DFT results

- tetragonal Mg2HgZnS4 (#115): BEEF-vdW electron effective mass 0.21 m_e
- tetragonal V2MoWO10 (#81): BEEF-vdW (remark: not the ground state; doubtful: it relaxed to a cell whose proportions differ from the given one's by over 8%) electron effective mass 1.24 m_e
- orthorhombic BeHgS2 (#26): r2SCAN+SOC electron effective mass 0.21 m_e
- orthorhombic Ba2Ga2O5 (#74): PBEsol electron effective mass 0.21 m_e
- orthorhombic AlGa4N3O3 (#25): LDA electron effective mass 0.27 m_e
- tetragonal Cs2MnCl5Br (#107): SCAN+rVV10 electron effective mass 1.20 m_e
- hexagonal SrPdO3 (#186): r2SCAN electron effective mass 1.74 m_e
- monoclinic CdHg2ZnTe3S (#8): r2SCAN (remark: doubtful: the gap is so narrow that the bands may be inverted) electron effective mass 0.04 m_e